* gaseous ZnFBr, name: bromofluorozinc: r²SCAN-D4//ωB97X-D3(BJ) (remark: this method's mean absolute error is over its lab check's limit) vertical ionization energy 11.09 eV
* monoclinic (P21/c) HfO2 with Y on 6.25% of the cation sites and compensating vacancies on 1.56% of the O sites, with the dopants filling adjacent cation planes in turn, normal to the polar phase's b axis, stress-free, Hf30Y2O63 cell: r²SCAN (remark: not checked against measurements) ΔE vs. Pca2_1 -53.3 meV per formula unit
* wurtzite GaN with La on 25% of the cation sites, stress-free, one quasi-random Ga36La12N48 cell: PBEsol (remark: the same calculation in r2SCAN+rVV10 missed its lab check) ε∞ perpendicular to c 7.22, ε∞,∥ 7.26
* Si(111), with one H on each top Si atom, etch step (*Si)2Si(OH)2 + HF(g) → (*Si)SiF(OH)2 + *SiH (HF breaking the Si-Si back bond; once the site has reacted with 1 H2O), 1.15 nm² cell: ωB97M-V//r²SCAN+rVV10 (remark: not checked against measurements) adsorption energy before reaction (negative if bound) -0.47 eV, ΔE from the separated reactants to the product -1.25 eV
* gaseous GeCl2Br2, name: dibromodichlorogermane: PBE0-D3(BJ)//ωB97X-D3(BJ) (remark: not checked against measurements) adiabatic ionization potential 10.33 eV, vertical EA 1.13 eV, electron affinity (adiabatic) 2.24 eV, VDE (anion) 3.51 eV
* yttrium-doped wurtzite Al₀.₆₇Sc₀.₃₃N (8.33% of cation sites), biaxially strained (-1%) (0001) film, single Al₂₈Sc₁₆Y₄N₄₈ SQS, coherent polarization reversal through the layered hexagonal phase: PBEsol (remark: not checked against measurements) polarisation switching barrier 241.5 meV per formula unit, relative energy of the reversed state (initial state = 0, dopants not redistributed) 4.7 meV per formula unit
* amorphous In₂O₃ (a-In₂O₃), O atom (bonded to 3 In; 3.93 Å from the defect) at an O vacancy holding two H (charge +2; as one H on metal and a hydroxyl; the missing O was bonded to 4 In; nearest metals In at 2.1 Å, In at 2.5 Å, In at 2.8 Å, In at 2.9 Å and In at 3.5 Å): r²SCAN (remark: such values missed their lab check; a learned potential made the glass) ¹⁷O quadrupole coupling constant (C_Q) 4.72 MHz, electric-field-gradient (EFG) asymmetry η 0.34
* amorphous SiO2 with 4.1 OH per nm², reaction O-H* + Ru(EtCp)(dmpd) → O-Ru(dmpd)* + EtCpH (Ru(EtCp)(dmpd) = (2,4-dimethylpentadienyl)(ethylcyclopentadienyl)ruthenium), 1.45 nm² cell, gas at 10 Pa: transition-state theory on optB88-vdW//r²SCAN+rVV10 (remark: r2SCAN+rVV10 missed its lab check on sticking probabilities; an approximate top, which may be no true saddle; one patch of a glass that a learned potential made; the saddle may be that of another motion; the slab has a lower form; with estimated vibrations) log10 of the first-order rate constant for reaction of the adsorbed species, in s⁻¹, at 250 °C 2.0
* Mn(HO₂)(H₂O)₅²⁺ (aq), octahedral, quintet, ligand bound by 1 O, protonated at O; ligand, in any protonation state: peroxide: ωB97M-V/SMD//B3LYP-D4 with no outer waters (remark: spin-contaminated) IAO charge on Mn 1.67 e, IAO-derived net charge of bound HO₂ -0.31 e, average IAO charge per water ligand 0.13 e, intrinsic atomic orbital (IAO) charge of the most positive hydrogen 0.450 e, spin population at the Mn center 4.14
* the reaction CNH* → NH* + C* on Ru/Si-terminated CsCl-type RuSi(110): harmonic transition-state theory on optB88-vdW//rev-vdW-DF2 (remark: the same calculation in rev-vdW-DF2 missed its lab check on barriers) log10(kf/s⁻¹) at 200 °C -9.1, log10(kf/s⁻¹) at 300 °C -5.6, log10(kf/s⁻¹) at 400 °C -3.1, log10 of the reverse reaction rate per site in s⁻¹ at unit coverages and 300 °C -1.9
* amorphous In-Zn-O with In:Zn = 2:1, In atom (bonded to 6 O; 3.39 Å from the defect) at interstitial H (charge -1; as H on metal; nearest metals Zn at 1.7 Å, In at 1.8 Å, Zn at 3.0 Å, In at 3.2 Å and In at 3.3 Å): LAK on r²SCAN geometries (remark: such values missed their lab check, which had only other elements; a learned potential made the glass; usually not the lowest form at this charge) C_Q (e²qQ/h) of ¹¹⁵In 275 MHz
* cyclo[CCHCH(O)CHCH]_ads → cyclo[CCCH(O)CHCH]_ads + H_ads at the iridium (211) surface: harmonic transition-state theory on r²SCAN+rVV10//rev-vdW-DF2 (remark: the same calculation in rev-vdW-DF2 missed its lab check on barriers) log10(kf/s⁻¹) at 200 °C 8.4, log10(kf/s⁻¹) at 300 °C 9.2, log10(kf/s⁻¹) at 400 °C 9.9, log10 of the reverse reaction rate per site in s⁻¹ at unit coverages and 300 °C 3.8